Calculated properties

Task: estimate the mBEEF result for a (0001)-oriented VRu3 surface (P6_3/mmc, #194) (8.4 Å film) (remark: doubtful: it includes the strain energy of another functional's geometry).
Answer: surface energy per unit area 2.21 J/m2